First-principles data

* CdTiSeO6 (P312), on the lattice of CdTiTeO6: evGW0@PBEsol calculated direct gap Eg,dir 3.514 eV
* cubic strontium aluminum fluoride (SrAlF6) (No. 225): r²SCAN+D3(BJ) density of states within about 0.2 eV of the Fermi energy 1.673 states/eV per atom
* tetragonal CsMg4SbBi2 (No. 123): HISS calculated band-gap energy 1.53 eV
* monoclinic magnesium zinc iodide (Mg2ZnI6) (No. 12), with the lattice vectors of Mg2CdI6: HSE06+D3 (remark: without LO-TO splitting) maximum zone-center phonon frequency (no LO-TO splitting) 245 cm-1